At the r2SCAN+rVV10 level, the (11-20) WBi6O12 surface (R-3, rhombohedral) shows an adsorption energy of H2O by the try's functional of -0.77 eV.

According to RPBE, the (131) Ti6C3N2H surface (C2/m, monoclinic) (remark: on (131), next to C and Ti) has a barrier to splitting gaseous H2 in RPBE of 0.45 eV, a transition-state energy for splitting H2 in RPBE of 0.45 eV and an energy of H2's fragments side by side in RPBE of 0.25 eV.

According to r2SCAN+rVV10, SrTeS3 (Pna21, orthorhombic) has a calculated band gap of 1.57 eV.

At the r²SCAN level, dilute-limit Re incorporation in NbZr3C4 (R-3m, rhombohedral) shows a heat of solution of Re of 1.21 eV, a heat of solution of Re at saturation of 1.33 eV and a change of volume by one atom of Re of -3.5 Å³.

At the r2SCANh level, monoclinic Ga2S3 (Cc) shows a formation energy of -0.84 eV per atom. In the lab, it shows a formation enthalpy of -122.8 kcal/mol, or -1.065 eV/atom (298 K).

According to r2SCAN+U, Ba24TiV7O40 (I-4m2) has a volume of 17.5 Å³ per atom.

According to r²SCAN, AlTa2 (I4/mcm, tetragonal) has a bulk modulus of 190 GPa.

According to r²SCAN, Ba2NbO(PO4)2F (P1) has a formation energy of -3.04 eV per atom.

According to r²SCAN, IrPrSb (Pnma, orthorhombic) has a bulk modulus of 123 GPa.

At the r2SCAN+rVV10 level, the (010) Cd3PdRb surface (Imma, orthorhombic) shows a work function of 2.61 eV.

At the r²SCAN level, ZnSiBi2 (I-42d, tetragonal) shows a magnetic moment of 0.00 μB per atom.

According to r²SCAN, VAgCs2S4 (Fddd, orthorhombic) has a magnetic moment of 0.00 μB per atom.

According to r²SCAN, CuBi8Si7O28 (P1, triclinic) has a formation energy of -2.04 eV per atom.

At the GGA-PBEsol level, TiLa3O (Pm-3m, cubic) shows a formation energy of -1.00 eV per atom.

According to r²SCAN, zincospiroffite (Zn2Te3O8) has a depth of the self-trapped electron's level of 2.72 eV, an electron self-trapping energy of 1.03 eV and a self-trapping energy of an electron on a metal or metalloid of 1.03 eV.

At the r²SCAN level, the (01-13) AlCu8Si2 surface (P-3m1, trigonal) shows a work function of 4.81 eV.